Calculated properties

DFT (PBEsol) gives FeSb in Cmcm (-2.4% biaxial strain in the (001) plane, other dimensions held) a DOS within ~0.4 eV of EF of 0.805 states/eV per atom, a maximum local spin moment of 1.253 μ_B, a strain-induced change in total energy of 18.80 meV per atom and an average in-plane stress (tensile positive) of -7.862 GPa.
MACE-MPA-0 (machine-learned potential) predicts that PbSnHfZrO₆ in F4̄3m has a volume per atom of 15 Å3/atom.